Simulation summary

* the reaction BI3* → BI2* + I* on Mo(110) precovered with 23.2 B per nm², 1.12 nm² cell: harmonic transition-state theory on RPBE//rev-vdW-DF2 log10 of the site-normalized backward rate constant in s⁻¹ at unit coverages, 300 °C 4.8, log10 of the reaction probability per gas-surface collision at 300 °C -4.0
* dissociation step Si3H8(a) → SiH3SiH2(a) + SiH3(a) on the Si-terminated C49-TiSi2(021) slab (bulk cell with a < c < b): harmonic transition-state theory on RPBE//rev-vdW-DF2 (remark: further bonds break past the saddle) log10 of the site-normalized backward rate constant in s⁻¹ at unit coverages, 300 °C 3.8, log10 of the reaction probability per gas-surface collision at 300 °C -9.0
* the reaction CCN* → CN* + C* on Si-terminated tetragonal WSi2(112): harmonic transition-state theory on r2SCAN+rVV10//rev-vdW-DF2 (remark: the same calculation in rev-vdW-DF2 missed its lab check on barriers; the surface itself rearranges) log10 of the site-normalized backward rate constant in s⁻¹ at unit coverages, 300 °C 4.4
* dissociation of adsorbed HCO into adsorbed CH and O on CHC-precovered Rh(111) (4.0 CHC per nm²), in-plane cell area 1.01 nm²: harmonic transition-state theory on optB88-vdW//rev-vdW-DF2 (remark: the same calculation in rev-vdW-DF2 missed its lab check on clean surfaces' barriers; the surface itself rearranges; counts from the reactant's rearranged layer) log10 of the site-normalized backward rate constant in s⁻¹ at unit coverages, 300 °C -3.4
* the reaction NH3* + O* → NH2* + OH* on Ni(111): harmonic transition-state theory on RPBE//rev-vdW-DF2 log10 of the site-normalized backward rate constant in s⁻¹ at unit coverages, 300 °C 8.2
* TiI4* + H* → TiI3* + HI* on Al-terminated Al3Ti(110): harmonic transition-state theory on r2SCAN+rVV10//rev-vdW-DF2 (remark: the same calculation in rev-vdW-DF2 missed its lab check on barriers; probably too high; only an estimate, as no saddle converged) log10 of the site-normalized backward rate constant in s⁻¹ at unit coverages, 300 °C 11.1
* elementary step Mo(CO)6* + * → Mo(CO)5* + CO* on Si-terminated Mo3Si(110): harmonic transition-state theory on rev-vdW-DF2 (remark: this method missed its lab check on barriers; a bond is so stretched that an adsorbate may be little more than its pieces) log10 of the site-normalized backward rate constant in s⁻¹ at unit coverages, 300 °C -12.3
* splitting of chemisorbed SiCl3F into adsorbed SiCl2F and a chlorine adatom on Si-terminated TaSi2(10-12): harmonic transition-state theory on RPBE//rev-vdW-DF2 log10 of the site-normalized backward rate constant in s⁻¹ at unit coverages, 300 °C 1.2, log10 of the reaction probability per gas-surface collision at 300 °C -12.8
* the reaction CuCl* + Al* → AlCl* + Cu* on Al-terminated θ-CuAl2(001): harmonic transition-state theory on RPBE//rev-vdW-DF2 (remark: the surface itself rearranges; the saddle is only one stage's, and another may be higher; DFT didn't follow the whole path) log10 of the site-normalized backward rate constant in s⁻¹ at unit coverages, 300 °C 11.7
* the reaction Mo(N(CH3)2)4* → Mo(N(CH3)2)3* + N(CH3)2* on Si-terminated tetragonal MoSi2(112): harmonic transition-state theory on RPBE//rev-vdW-DF2 (remark: the path may rise further; the barrier may be too low, as DFT didn't follow the whole path; only an estimate, as no saddle converged) log10 of the site-normalized backward rate constant in s⁻¹ at unit coverages, 300 °C -20.3, log10 of the reaction probability per gas-surface collision at 300 °C -16.4
* reaction Mo((CH3)3CN)* → Mo* + (CH3)3CN* on Mo/N-terminated β-Mo2N(001): harmonic transition-state theory on rev-vdW-DF2 (remark: this method missed its lab check on barriers; the barrier may be too low, as DFT didn't follow the whole path) log10 of the site-normalized backward rate constant in s⁻¹ at unit coverages, 300 °C 6.6
* SiI* dissociation to I* + Si* over Si-terminated NbSi2(10-12): harmonic transition-state theory on r2SCAN+rVV10//rev-vdW-DF2 (remark: the same calculation in rev-vdW-DF2 missed its lab check on barriers; the saddle is mainly another motion than the bond's breaking) log10 of the site-normalized backward rate constant in s⁻¹ at unit coverages, 300 °C 5.6
* the reaction AlH(CH3)2Br* + TiBr3* → Ti(CH3)Br3* + AlH(CH3)Br* on Al-terminated γ-TiAl(110): harmonic transition-state theory on RPBE//rev-vdW-DF2 (remark: may include the slab's own magnetism; the path may rise further; the barrier may be far too high, as the path may not begin at the reactant's lowest pose; only an estimate, as no saddle converged) log10 of the site-normalized backward rate constant in s⁻¹ at unit coverages, 300 °C 2.7
* decomposition of SiH3Cl* into SiH3* and Cl* over Ni/Si-terminated NiSi(010) (lattice constants ordered b < a < c): harmonic transition-state theory on RPBE//rev-vdW-DF2 (remark: a pose with a barely broken bond is lower) log10 of the site-normalized backward rate constant in s⁻¹ at unit coverages, 300 °C 4.8
* BBB_ads → B2_ads + B_ads step on the Ru/Si-terminated surface of CsCl-type RuSi(110): harmonic transition-state theory on rev-vdW-DF2 (remark: this method missed its lab check on barriers; the saddle has no imaginary mode on a rigid slab; the surface itself rearranges) log10 of the site-normalized backward rate constant in s⁻¹ at unit coverages, 300 °C 7.3
* reaction H2* → 2 H* on Ru(0001) precovered with 2.0 tmm per nm², 1.02 nm² cell, tmm: trimethylenemethane: harmonic transition-state theory on optB88-vdW//rev-vdW-DF2 (remark: the same calculation in rev-vdW-DF2 missed its lab check on clean surfaces' barriers) log10 of the site-normalized backward rate constant in s⁻¹ at unit coverages, 300 °C 7.2, decadic logarithm of the reactive sticking coefficient at 300 °C in the absence of blocking by the layer 0.0